Calculated properties

Compound  Space group  System  Method  Remark  Result
*CFCOH → *CFCO + *H over Cu(111)  -  -  optB88-vdW//rev-vdW-DF2  the same calculation in rev-vdW-DF2 missed its lab check  energy barrier for the surface reaction from the adsorbed initial state 1.47 eV; Ea,app (from the gas-phase reactant) -1.16 eV
tBuNH2 adsorbed on bare Ge(100), with buckled dimers (p(2×2))  -  coverage 0.78 per nm², intact  r2SCAN+rVV10  -  E_def,surf 0.15 eV; adsorbate contribution to the deformation energy 0.06 eV; interaction energy of the deformed adsorbate and surface -1.76 eV; non-local van der Waals contribution to the adsorption energy -0.37 eV
clean Ru(0001)  -  (benzene)(1,3-cyclohexadiene)ruthenium adsorbed on a full inhibitor layer of butanethiol (bound by BuSH → C4H9S* + ½ H2; 5.7 per nm²), 1.57 nm² cell  optB88-vdW//r2SCAN+rVV10  not checked against measurements  adsorption energy for molecular (undissociated) adsorption, negative if favourable -0.69 eV
InGaZnO4 with an amorphous structure  -  O atom (bonded to 1 In, 1 Ga and 1 Zn; 3.94 Å from the defect) at an O vacancy holding two H (charge 0; as one H on metal and a hydroxyl; the missing O was bonded to 3 In; nearest metals In at 2.0 Å, In at 2.1 Å, In at 2.3 Å, Zn at 3.0 Å and Zn at 3.2 Å)  HSE06 on r2SCAN geometries  such values missed their lab check; a learned potential made the glass; it may ionize in a larger cell; includes a lasting rearrangement of the glass  NQCC C_Q for ¹⁷O 4.06 MHz
reaction Ni(dmap)2* + O* → Ni(CH3N(CH3)CH2C(CH3)O)(dmap)* + OH* on Ni(111)  -  dmap: 1-dimethylamino-2-propoxide  optB88-vdW//rev-vdW-DF2  this method puts whole depositions too far uphill  ΔEr (each adsorbed species calculated separately) 0.09 eV
gas-phase reaction PtCl4 → PtCl3 + Cl  -  -  a collision-limit estimate on ωB97M-V//PBE0-D3(BJ)  not checked against measurements; the functionals disagree widely  log10 of the upper-bound first-order rate constant (s⁻¹) in the high-pressure limit at 200 °C -0.8; log10 of the upper-bound first-order rate constant (s⁻¹) in the high-pressure limit at 300 °C 2.3; log10 of the upper-bound first-order rate constant (s⁻¹) in the high-pressure limit at 400 °C 4.5
HfO2:La (Pca2₁, 18.8% cation-site substitution, 4.69% of O sites vacant for charge balance)  -  stress-free, one quasi-random Hf26La6O61 cell  GGA-PBEsol  not checked against measurements; the polar phase is strongly distorted  a-axis lattice parameter 5.261 Å; cell parameter b 5.162 Å; c-axis lattice parameter 5.163 Å
H⁻ + SiBr3⁺ ion-pair channel of gas-phase SiHBr3 under electron impact  -  -  B2GP-PLYP-D3(BJ)//ωB97X-D3(BJ)  not checked against measurements  thermodynamic energy threshold E_thr at 0 K 10.68 eV
formation of AlF2* and CH3CH(CH2)CH3* from Al(CH3CH(CH2)CH3)F2* on the RuAl(100) surface terminated by aluminum  -  -  rev-vdW-DF2  this method puts whole depositions too far uphill  ΔEr (each adsorbed species calculated separately) 0.78 eV
structurally rearranged amorphous SiO2 carrying free OH groups after adsorbing 0.7 HF molecules per square nanometer  -  1.45 nm² cell  r2SCAN+rVV10  a rebuilt layer, which a real surface needn't reach; from a provisional projection; one patch of a glass that a learned potential made  mean F-Si ICOHP for added F bonded to 1 Si -8.98 eV; mean ICOBI per F–Si bond, added F with 1 Si neighbours 0.67
Langmuir–Hinshelwood step HCl* + O* → OH* + Cl* on Al/Co-terminated CoAl(110)  -  -  harmonic transition-state theory on optB88-vdW//rev-vdW-DF2  the same calculation in rev-vdW-DF2 missed its lab check on barriers  common logarithm of the rate constant of the forward reaction in s⁻¹ per site, at 200 °C and unit coverages 11.6; common logarithm of the rate constant of the forward reaction in s⁻¹ per site, at 300 °C and unit coverages 11.6; common logarithm of the rate constant of the forward reaction in s⁻¹ per site, at 400 °C and unit coverages 11.7; log10 of the reverse rate coefficient in s⁻¹ per surface site at 300 °C, for unit coverages of the reacting species 3.1
free pair of neutral cesium atoms  -  lowest electronic state found, head-on collision, by centre-of-mass energy  scalar-relativistic Hartree-Fock  not checked against measurements  classical turning point at 1 eV 3.341 Å; classical turning point at 3 eV 2.754 Å; classical turning point at 10 eV 2.249 Å; classical turning point at 30 eV 1.841 Å; classical turning point at 100 eV 1.414 Å; classical turning point at 300 eV 1.062 Å
the gas-phase dissociation GeMeBr3⁻ → GeBr3 + CH3⁻  -  -  ωB97M-V//ωB97X-D3(BJ)  not checked against measurements  ΔE of dissociation at 0 K 4.72 eV
β-silicon nitride  -  Au substitutional on Si (Au_Si), net spin 0 μB at charge -1 and 1 μB at charge -2, in a metastable form at charge -1  HISS  a lower electronic state was found; from an extrapolated curve; such barriers missed their lab check, and real ones can be far lower  classical activation energy for hole capture at charge -2, from the CC diagram 1.69 eV
gas-phase reaction AlH2I → AlHI + H  -  -  r2SCAN-D4//PBE0-D3(BJ)  not checked against measurements  ΔH_298K of reaction 326.8 kJ/mol
bare TiN(100) versus amorphous Si3N4 with 4.3 NH2 and 4.3 NH per nm²  -  initial uptake of RuO4 with no inhibitor, precursor at 10 Pa  transition-state theory on rev-vdW-DF2//r2SCAN+rVV10 (no better than guessing on published processes)  this method missed its lab check on sticking probabilities; first steps on ideal surfaces, not a film's selectivity; one patch of a glass that a learned potential made; the slab has a lower form; this approach missed its lab check on selectivity; uptake on TiN(100) may be too high  log₁₀ of the uptake selectivity ratio, TiN(100) over Si3N4, at 150 °C 9.5; log₁₀ of the uptake selectivity ratio, TiN(100) over Si3N4, at 250 °C 9.0
Si(100)-(2×1), with one OH and one H on each dimer, and every OH on the same side of the row versus amorphous HfO2 with 6.7 OH per nm²  -  initial uptake of MoO2Cl2 after the inhibitor butanethiol (100 Pa; a full layer wherever it stays), precursor at 10 Pa  transition-state theory on HSE06-D3(BJ)//r2SCAN+rVV10 (no better than guessing on published processes)  r2SCAN+rVV10 missed its lab check on sticking probabilities; first steps on ideal surfaces, not a film's selectivity; one patch of a glass that a learned potential made; the limits are for a further step that takes 1 s or no time; this approach missed its lab check on selectivity  lower limit of log10 of the uptake rate on hydroxylated Si over that on HfO2 (250 °C) -2.2; lower limit of log10 of the uptake rate on hydroxylated Si over that on HfO2 (400 °C) -2.8; upper limit of log10 of the uptake rate on hydroxylated Si over that on HfO2 (250 °C) 0.5; upper limit of log10 of the uptake rate on hydroxylated Si over that on HfO2 (400 °C) 0.3
a Ge dangling bond (backed by three Ge) near the interface of GeO2 on Ge(001) (model 2)  -  2.3 Å into the Ge from interface 1  HSE  one site in one model; shallow levels aren't counted  most stable charge state over the full Ge bandgap -1 e
Rh (metallic rhodium)  #225  exchange of a solute Co atom with a neighboring Rh vacancy, 2.69 Å jump with fractional vector 0, 0.5, 0.5  r2SCAN + a wind-force scattering model  this method missed its lab check; rough, as its electronic state may switch along the path; two electronic states nearly tie, and the other would give another value; its sign is often wrong in transition metals  electron-wind parameter K = ρZ_wind for I ∥ jump vector, counted negative when the wind drives the atom along the electron flow 64 uOhm cm
aqueous Si-O bond rupture in the Si(NHSiH3)2(OH)-OSiH3 cluster model of Si oxynitride with H3PO4 as the etching species  -  3 further explicit waters, etchant at 1 mol/L, associative path  LC-ωPBE-D3(BJ)/SMD//B3LYP-D4  this method missed its lab check  relative free energy ΔG of the adduct INT3 at 25 °C with the separated reactants as reference 11.9 kJ/mol; G_rel of the 4th TS (2 hydrogen transfers, 25 °C, zero at separated reactants) 19.9 kJ/mol; ΔG(separated reactants → adduct Int4) at 25 °C 0.4 kJ/mol; Gibbs energy of the fifth transition state relative to the separated reactants (Si-O breaks and H transfer, 25 °C) 55.5 kJ/mol; free energy of the product complex with respect to the isolated reactants at 25 °C 23.1 kJ/mol
hydroxylated monoclinic HfO2(-111), with 2.3 terminal OH and 2.3 bridging OH per nm²  -  Si atom (in Cl5Si2; bonded to 2 Cl and Si, and to 2 O of the surface) of the adsorbed product of the step O-H* + Si2Cl6 → O-Si(SiCl3)Cl2* + HCl (SiCl3 = trichlorosilyl), coverage 0.76 per nm²  PBEsol ΔSCF on r2SCAN+rVV10 geometries  not checked against measurements; the product may have lower forms  Si 2p3/2 core-level shift with respect to Si bound to 3 Cl and another Si in gaseous Si2Cl6 -2.36 eV
strontium- and germanium-codoped wurtzite AlN, with 4.17% and 4.17% of cation sites occupied, respectively  -  stress-free, one quasi-random Al44Sr2Ge2N48 cell, single domain  HSE  not checked against measurements  elastic modulus C11 369 GPa; elastic modulus C12 135 GPa; elastic modulus C13 109 GPa; elastic modulus C33 355 GPa; elastic modulus C44 110 GPa
AlI adsorbed on the Mo(111) surface  -  -  RPBE//rev-vdW-DF2  the same calculation in rev-vdW-DF2 missed its lab check on binding energies  adsorption free energy in the harmonic approximation at 200 °C and 10 Pa -2.05 eV; adsorption free energy in the harmonic approximation at 300 °C and 10 Pa -1.80 eV; adsorption free energy in the harmonic approximation at 400 °C and 10 Pa -1.55 eV
SiClN(CH3)2* → N(CH3)2* + SiCl* on Si-terminated Mo3Si(110)  -  -  rev-vdW-DF2  -  dTS(N-Si), breaking bond 3.10 Å; imaginary frequency of the transition state (magnitude, rigid slab) 57 cm^-1; net adsorbate charge at the transition state from Bader analysis -0.93 e; zero-point energy correction to the forward activation energy -0.04 eV
near-interface H interstitial in the m-HfO2(001)/a-SiO2 stack  -  3.2 Å into the amorphous SiO2 from interface 2, bonded to 1 O at charge +1, bonded to 1 Si at charge -1  HSE  one site in one model; its depth differs with its charge; this method missed its lab check  ε(+1/-1) − E_VBM (monoclinic HfO2) 4.68 eV; energy of the monoclinic HfO2 CBM above the (+1/-1) defect transition level 1.00 eV; thermodynamic transition level ε(+1/-1) relative to the valence band maximum of amorphous SiO2 5.29 eV; Ec − E(+1/-1), amorphous SiO2 2.18 eV
gaseous GeMe3(O2CH)  -  name: (formato)trimethylgermane  ωB97X-D3(BJ)  -  Hirshfeld charge of the germanium atom 0.48 e; q_Hirshfeld per Me ligand -0.06 e; Hirshfeld charge on the formato ligand -0.29 e
*CH3CH2CH2 → *CH3CH2CH + *H over Ir(111)  -  -  harmonic transition-state theory on optB88-vdW//rev-vdW-DF2  the same calculation in rev-vdW-DF2 missed its lab check on barriers  log10 of the forward rate constant in s⁻¹ at 200 °C 9.7; log10 of the forward rate constant in s⁻¹ at 300 °C 10.2; log10 of the forward rate constant in s⁻¹ at 400 °C 10.7; log10 of the reverse rate coefficient in s⁻¹ per surface site at 300 °C, for unit coverages of the reacting species 8.3
gaseous Co(CO)(NO)  -  name: carbonyl(nitrosyl)cobalt  B2GP-PLYP-D3(BJ)//ωB97X-D3(BJ)  not checked against measurements; not a one-electron transition, so may not be a spectrum's first strong band  anion VDE 2.25 eV
transition state (TS) for gas-phase formation of Hf(OOSi(OSiH3)3)Cl3 and HCl from HfCl4 and Si(OOH)(OSiH3)3  -  singlet path; second reactant: a molecular model of a hydroperoxide; surface modeled: silica  ωB97X-D3(BJ)  another of the model's groups binds in the highest saddle, which may lie too low  absolute frequency of the imaginary mode 381 cm^-1; Hf–O distance for the extra bond between the two reactants 2.17 Å; Mayer bond order (MBO) of the additional Hf–O bond linking the reactants 0.40; Hirshfeld group charge Q of the atoms originating from the first reactant -0.02 e
the gas-phase dissociative electron attachment e⁻ + OsCl3 → OsCl2 + Cl⁻  -  -  CCSD(T)//ωB97X-D3(BJ)  not checked against measurements  thermodynamic energy threshold E_thr at 0 K -0.55 eV
O-vacancy defect near the interface of an amorphous SiO2 film on amorphous InGaZnO4  -  5.6 Å into the amorphous SiO2 from interface 1, at a site bonded to 2 Si  HSE  one site in one model; shallow levels aren't counted  charge state stable throughout the band gap of amorphous InGaZnO4 2 e
decomposition of chemisorbed or physisorbed Ti(CH3)Cl to surface-bound Ti(CH3) and Cl on N/Ti-terminated TiN(100)  -  -  harmonic transition-state theory on rev-vdW-DF2  this method missed its lab check on barriers  log10 of the forward rate constant in s⁻¹ at 200 °C -3.7; log10 of the forward rate constant in s⁻¹ at 300 °C -0.8; log10 of the forward rate constant in s⁻¹ at 400 °C 1.2; log10 of the reverse rate coefficient in s⁻¹ per surface site at 300 °C, for unit coverages of the reacting species 12.4